First-principles data

compound & functional & remark & result \\
\hline
non-crystalline Te₇₇Sb₁₂In₁₁ & r²SCAN+rVV10 & a learned potential made the glass & harmonic heat capacity (100 K) 0.169 J/(g K); harmonic heat capacity (150 K) 0.184 J/(g K); harmonic heat capacity (200 K) 0.190 J/(g K); harmonic heat capacity (250 K) 0.193 J/(g K); harmonic heat capacity (300 K) 0.195 J/(g K); harmonic heat capacity (400 K) 0.196 J/(g K) \\
non-crystalline ZrO₂-Sc₂O₃-SrO (molar ratio 69.1:21.2:9.7) & r²SCAN+rVV10 & a learned potential made the glass & harmonic heat capacity (100 K) 0.195 J/(g K); harmonic heat capacity (150 K) 0.311 J/(g K); harmonic heat capacity (200 K) 0.400 J/(g K); harmonic heat capacity (250 K) 0.465 J/(g K); harmonic heat capacity (300 K) 0.511 J/(g K); harmonic heat capacity (400 K) 0.569 J/(g K) \\
amorphous Hf61La39 oxynitride with 39% N & r²SCAN+rVV10 & a learned potential made the glass & harmonic heat capacity (500 K) 0.307 J/(g K); harmonic heat capacity (600 K) 0.315 J/(g K) \\
non-crystalline (Si₃N₄)₀.₆₂₅(AlN)₀.₃₇₅ & r²SCAN+rVV10 & a learned potential made the glass & harmonic heat capacity (100 K) 0.156 J/(g K); harmonic heat capacity (150 K) 0.308 J/(g K); harmonic heat capacity (200 K) 0.453 J/(g K); harmonic heat capacity (250 K) 0.581 J/(g K); harmonic heat capacity (300 K) 0.690 J/(g K); harmonic heat capacity (400 K) 0.852 J/(g K) \\
non-crystalline Sn₀.₇₉Ga₀.₁₃In₀.₀₈O₁.₈₉₅ & r²SCAN+rVV10 & a learned potential made the glass & harmonic heat capacity (500 K) 0.452 J/(g K); harmonic heat capacity (600 K) 0.467 J/(g K) \\
a-Fe₆₉B₁₇Co₁₄ & r²SCAN & a learned potential made the glass & harmonic heat capacity (500 K) 0.484 J/(g K); harmonic heat capacity (600 K) 0.492 J/(g K) \\
a-Ni₈₃P₁₁Zr₆ & r²SCAN & a learned potential made the glass; some cells are partly ordered & harmonic heat capacity (100 K) 0.233 J/(g K); harmonic heat capacity (150 K) 0.313 J/(g K); harmonic heat capacity (200 K) 0.356 J/(g K); harmonic heat capacity (250 K) 0.380 J/(g K); harmonic heat capacity (300 K) 0.394 J/(g K); harmonic heat capacity (400 K) 0.409 J/(g K) \\
a-Si–Zr–Ca–O–N (28.1 at.% Si, 7.7 at.% Zr, 2.7 at.% Ca, 35.6 at.% O and 25.8 at.% N) & r²SCAN+rVV10 & a learned potential made the glass & harmonic heat capacity (100 K) 0.205 J/(g K); harmonic heat capacity (150 K) 0.333 J/(g K); harmonic heat capacity (200 K) 0.442 J/(g K); harmonic heat capacity (250 K) 0.534 J/(g K); harmonic heat capacity (300 K) 0.609 J/(g K); harmonic heat capacity (400 K) 0.720 J/(g K) \\
a-Co₇₉B₁₁Si₁₀ & r²SCAN & a learned potential made the glass & harmonic heat capacity (500 K) 0.469 J/(g K); harmonic heat capacity (600 K) 0.476 J/(g K) \\
amorphous Si91B9 oxynitride with 71% N & r²SCAN+rVV10 & a learned potential made the glass & harmonic heat capacity (100 K) 0.176 J/(g K); harmonic heat capacity (150 K) 0.329 J/(g K); harmonic heat capacity (200 K) 0.472 J/(g K); harmonic heat capacity (250 K) 0.597 J/(g K); harmonic heat capacity (300 K) 0.704 J/(g K); harmonic heat capacity (400 K) 0.867 J/(g K) \\
a-Ca₅₉Zr₂₀Mg₁₆P₅ & r²SCAN & a learned potential made the glass; the alloy has partly unmixed & harmonic heat capacity (500 K) 0.519 J/(g K); harmonic heat capacity (600 K) 0.521 J/(g K) \\
non-crystalline Sn₀.₃₇Ga₀.₃₅In₀.₂₈O₁.₆₈₅ & r²SCAN+rVV10 & a learned potential made the glass & harmonic heat capacity (100 K) 0.170 J/(g K); harmonic heat capacity (150 K) 0.252 J/(g K); harmonic heat capacity (200 K) 0.316 J/(g K); harmonic heat capacity (250 K) 0.364 J/(g K); harmonic heat capacity (300 K) 0.399 J/(g K); harmonic heat capacity (400 K) 0.444 J/(g K) \\
non-crystalline SiO₂-B₂O₃ (molar ratio 71.8:28.2) & r²SCAN+rVV10 & a learned potential made the glass; the cells have voids & harmonic heat capacity (500 K) 1.06 J/(g K); harmonic heat capacity (600 K) 1.14 J/(g K) \\
amorphous Si38Ca35B27 oxynitride with 19% N & r²SCAN+rVV10 & a learned potential made the glass & harmonic heat capacity (100 K) 0.292 J/(g K); harmonic heat capacity (150 K) 0.448 J/(g K); harmonic heat capacity (200 K) 0.573 J/(g K); harmonic heat capacity (250 K) 0.674 J/(g K); harmonic heat capacity (300 K) 0.757 J/(g K); harmonic heat capacity (400 K) 0.881 J/(g K) \\
non-crystalline Al₂O₃-SiO₂ (molar ratio 42.9:57.1) & r²SCAN+rVV10 & a learned potential made the glass & harmonic heat capacity (100 K) 0.241 J/(g K); harmonic heat capacity (150 K) 0.406 J/(g K); harmonic heat capacity (200 K) 0.549 J/(g K); harmonic heat capacity (250 K) 0.668 J/(g K); harmonic heat capacity (300 K) 0.765 J/(g K); harmonic heat capacity (400 K) 0.906 J/(g K) \\
non-crystalline Se₅₅As₃₉S₆ & r²SCAN+rVV10 & a learned potential made the glass & harmonic heat capacity (100 K) 0.230 J/(g K); harmonic heat capacity (150 K) 0.275 J/(g K); harmonic heat capacity (200 K) 0.298 J/(g K); harmonic heat capacity (250 K) 0.310 J/(g K); harmonic heat capacity (300 K) 0.317 J/(g K); harmonic heat capacity (400 K) 0.324 J/(g K) \\
non-crystalline SiO₂-B₂O₃-GeO₂ (molar ratio 62.1:24.2:13.7) & r²SCAN+rVV10 & a learned potential made the glass; the cells have voids & harmonic heat capacity (100 K) 0.277 J/(g K); harmonic heat capacity (150 K) 0.415 J/(g K); harmonic heat capacity (200 K) 0.533 J/(g K); harmonic heat capacity (250 K) 0.636 J/(g K); harmonic heat capacity (300 K) 0.724 J/(g K); harmonic heat capacity (400 K) 0.863 J/(g K) \\
non-crystalline Si₀.₃₈C₀.₂₁N₀.₁₂H₀.₂₉ (2.510 g/cm3) & r²SCAN+rVV10 & a learned potential made the glass & harmonic heat capacity (500 K) 1.16 J/(g K); harmonic heat capacity (600 K) 1.25 J/(g K) \\
non-crystalline HfO₂-Y₂O₃-SiO₂ (molar ratio 72.8:15.6:11.6) & r²SCAN+rVV10 & a learned potential made the glass & harmonic heat capacity (500 K) 0.375 J/(g K); harmonic heat capacity (600 K) 0.388 J/(g K) \\
non-crystalline La₀.₆₂Hf₀.₃₈O₁.₄₅N₀.₁₆ & r²SCAN+rVV10 & a learned potential made the glass & harmonic heat capacity (100 K) 0.147 J/(g K); harmonic heat capacity (150 K) 0.206 J/(g K); harmonic heat capacity (200 K) 0.248 J/(g K); harmonic heat capacity (250 K) 0.277 J/(g K); harmonic heat capacity (300 K) 0.298 J/(g K); harmonic heat capacity (400 K) 0.322 J/(g K) \\
non-crystalline Y₂O₃-HfO₂ (molar ratio 47.1:52.9) & r²SCAN+rVV10 & a learned potential made the glass & harmonic heat capacity (500 K) 0.411 J/(g K); harmonic heat capacity (600 K) 0.423 J/(g K) \\
amorphous B62La24Si7Ti7 oxide & r²SCAN+rVV10 & a learned potential made the glass & harmonic heat capacity (500 K) 0.705 J/(g K); harmonic heat capacity (600 K) 0.751 J/(g K) \\
amorphous Ge29Sn27In23Zn21 oxide & r²SCAN+rVV10 & a learned potential made the glass & harmonic heat capacity (500 K) 0.494 J/(g K); harmonic heat capacity (600 K) 0.511 J/(g K) \\
non-crystalline Se₆₄Ge₁₉Sb₁₇ & r²SCAN+rVV10 & a learned potential made the glass & harmonic heat capacity (500 K) 0.288 J/(g K); harmonic heat capacity (600 K) 0.290 J/(g K) \\